Simulation summary

orthorhombic Ba3Pd2Zn9 in Immm
functional: r²SCAN
energy width ΔE of the hyperbolic window: 0.00 eV
average interband ε₂ between 800 and 2500 nm: 40

monoclinic Bi3AsSe2 in C2/c
functional: r2SCAN+rVV10
energy width ΔE of the hyperbolic window: 0.00 eV
average interband ε₂ between 800 and 2500 nm: 36

MnPd5In4 in P4/mmm
functional: r²SCAN
energy width ΔE of the hyperbolic window: 0.00 eV
average interband ε₂ between 800 and 2500 nm: 20

Y2Ni3PdSi4 in P-4m2
functional: r²SCAN
energy width ΔE of the hyperbolic window: 0.00 eV
average interband ε₂ between 800 and 2500 nm: 24

orthorhombic Y2IrAgAl4 in Amm2
functional: r²SCAN
energy width ΔE of the hyperbolic window: 0.00 eV
average interband ε₂ between 800 and 2500 nm: 26

La2CuIn8 in P4/mmm
functional: r²SCAN
energy width ΔE of the hyperbolic window: 0.00 eV
average interband ε₂ between 800 and 2500 nm: 49

orthorhombic BaAg5Ga7 in Imm2
functional: r²SCAN
energy width ΔE of the hyperbolic window: 0.00 eV
average interband ε₂ between 800 and 2500 nm: 63

orthorhombic Hf2NbCo2 in Immm
functional: r²SCAN
energy width ΔE of the hyperbolic window: 0.00 eV
average interband ε₂ between 800 and 2500 nm: 47

orthorhombic V2Rh3Pd in Cmmm
functional: r²SCAN
energy width ΔE of the hyperbolic window: 0.00 eV
average interband ε₂ between 800 and 2500 nm: 70

tetragonal YZrPd2 in P4/mmm
functional: r²SCAN
energy width ΔE of the hyperbolic window: 0.00 eV
average interband ε₂ between 800 and 2500 nm: 22

trigonal SrLaNi2Sb2 in P-3m1
functional: r²SCAN
energy width ΔE of the hyperbolic window: 0.03 eV
average interband ε₂ between 800 and 2500 nm: 20

tetragonal Zr2MnIr in P4/mmm
functional: r²SCAN
energy width ΔE of the hyperbolic window: 0.00 eV
average interband ε₂ between 800 and 2500 nm: 40

orthorhombic TaNb5Mo6 in Immm
functional: r²SCAN
energy width ΔE of the hyperbolic window: 0.00 eV
average interband ε₂ between 800 and 2500 nm: 31

tetragonal PdCu2Zn5 in I4/mmm
functional: r²SCAN
energy width ΔE of the hyperbolic window: 0.00 eV
average interband ε₂ between 800 and 2500 nm: 26

monoclinic SrPdIn in C2/m
functional: r²SCAN
energy width ΔE of the hyperbolic window: 0.00 eV
average interband ε₂ between 800 and 2500 nm: 34

Mg4Ag5Zn in P4/mmm
functional: r²SCAN
energy width ΔE of the hyperbolic window: 0.00 eV
average interband ε₂ between 800 and 2500 nm: 12